Simulation summary

Task: estimate the r2SCAN result for orthorhombic Nb3GeB in Cmcm.
Answer: zz component of the Ge electric-field-gradient tensor in its principal axis system 1.63 ×10²¹ V/m², (Vxx − Vyy)/Vzz at the Ge site 0.24, Ge quadrupolar coupling magnitude 7.73 MHz, highest NQR transition frequency for Ge 1.28 MHz, zz component of the B electric-field-gradient tensor in its principal axis system -0.25 ×10²¹ V/m² and (Vxx − Vyy)/Vzz at the B site 0.41

Q: What does r2SCAN+U give for monoclinic SrV2SbO8 in C2/m?
A: The zz component of the Sr electric-field-gradient tensor in its principal axis system is -8.55 ×10²¹ V/m², the (Vxx − Vyy)/Vzz at the Sr site is 0.69, the Sr quadrupolar coupling magnitude is 63.1 MHz, the highest NQR transition frequency for Sr is 10.1 MHz, the zz component of the V electric-field-gradient tensor in its principal axis system is 2.75 ×10²¹ V/m² and the (Vxx − Vyy)/Vzz at the V site is 0.26.

Task: estimate the r2SCAN result for hexagonal PuOs3B2 in P6/mmm.
Answer: zz component of the B electric-field-gradient tensor in its principal axis system 0.02 ×10²¹ V/m²

Task: estimate the r2SCAN result for tetragonal YNbSi in I4/mmm.
Answer: zz component of the Y electric-field-gradient tensor in its principal axis system -2.54 ×10²¹ V/m², (Vxx − Vyy)/Vzz at the Y site 0.00, zz component of the Nb electric-field-gradient tensor in its principal axis system 2.94 ×10²¹ V/m², (Vxx − Vyy)/Vzz at the Nb site 0.23, Nb quadrupolar coupling magnitude 22.7 MHz and highest NQR transition frequency for Nb 3.77 MHz

Task: estimate the r2SCAN result for cubic La12Fe6Sb in Im-3.
Answer: zz component of the La electric-field-gradient tensor in its principal axis system -10.5 ×10²¹ V/m², (Vxx − Vyy)/Vzz at the La site 0.38, La quadrupolar coupling magnitude 52.4 MHz, highest NQR transition frequency for La 11.1 MHz, zz component of the Fe electric-field-gradient tensor in its principal axis system -2.06 ×10²¹ V/m² and (Vxx − Vyy)/Vzz at the Fe site 0.51

Task: estimate the r2SCAN+rVV10 result for HgCdS2 in P3m1.
Answer: zz component of the Cd electric-field-gradient tensor in its principal axis system 0.93 ×10²¹ V/m² and (Vxx − Vyy)/Vzz at the Cd site 0.00

Q: What does r2SCAN give for tetragonal TiTaMnCo in P4mm?
A: The zz component of the Co electric-field-gradient tensor in its principal axis system is -1.36 ×10²¹ V/m², the (Vxx − Vyy)/Vzz at the Co site is 0.00, the Co quadrupolar coupling magnitude is 13.8 MHz and the highest NQR transition frequency for Co is 2.95 MHz.

Task: estimate the r2SCAN result for PtSnSb in P21/c.
Answer: zz component of the Sn electric-field-gradient tensor in its principal axis system -14.9 ×10²¹ V/m², (Vxx − Vyy)/Vzz at the Sn site 0.11, zz component of the Sb electric-field-gradient tensor in its principal axis system -10.6 ×10²¹ V/m², (Vxx − Vyy)/Vzz at the Sb site 0.89, Sb quadrupolar coupling magnitude 139 MHz and highest NQR transition frequency for Sb 37.4 MHz

Task: estimate the r2SCAN result for tetragonal Pd5GeSb in P4/mmm.
Answer: zz component of the Ge electric-field-gradient tensor in its principal axis system -0.52 ×10²¹ V/m², (Vxx − Vyy)/Vzz at the Ge site 0.00, Ge quadrupolar coupling magnitude 2.47 MHz, highest NQR transition frequency for Ge 0.412 MHz, zz component of the Sb electric-field-gradient tensor in its principal axis system 2.59 ×10²¹ V/m² and (Vxx − Vyy)/Vzz at the Sb site 0.00

Task: estimate the r2SCAN result for monoclinic Cs2NaVO4 in P2_1/m.
Answer: zz component of the Na electric-field-gradient tensor in its principal axis system 0.48 ×10²¹ V/m², (Vxx − Vyy)/Vzz at the Na site 0.05, Na quadrupolar coupling magnitude 1.22 MHz, highest NQR transition frequency for Na 0.610 MHz, zz component of the V electric-field-gradient tensor in its principal axis system 0.84 ×10²¹ V/m² and (Vxx − Vyy)/Vzz at the V site 0.73

Q: What does r2SCAN give for NiPdGe in P-62m?
A: The zz component of the Ni electric-field-gradient tensor in its principal axis system is -1.24 ×10²¹ V/m², the (Vxx − Vyy)/Vzz at the Ni site is 0.27, the Ni quadrupolar coupling magnitude is 4.84 MHz, the highest NQR transition frequency for Ni is 2.45 MHz, the zz component of the Pd electric-field-gradient tensor in its principal axis system is -2.99 ×10²¹ V/m² and the (Vxx − Vyy)/Vzz at the Pd site is 0.83.

Task: estimate the r2SCAN result for tetragonal RuPd in P4/nmm.
Answer: zz component of the Ru electric-field-gradient tensor in its principal axis system 0.78 ×10²¹ V/m², (Vxx − Vyy)/Vzz at the Ru site 0.00, Ru quadrupolar coupling magnitude 8.65 MHz, highest NQR transition frequency for Ru 2.59 MHz, zz component of the Pd electric-field-gradient tensor in its principal axis system 2.25 ×10²¹ V/m² and (Vxx − Vyy)/Vzz at the Pd site 0.00